First-principles data

PET-OMAD-S (machine-learned potential) gives rutile SnO2 (space group P42/mnm) a Debye temperature from elastic wave velocities of 386.5 K. In the lab, it shows a Debye temperature of 570 K.
DFT-r2SCAN predicts that AlTlPAs (space group R3m) has a Debye temperature from elastic wave velocities of 282.8 K.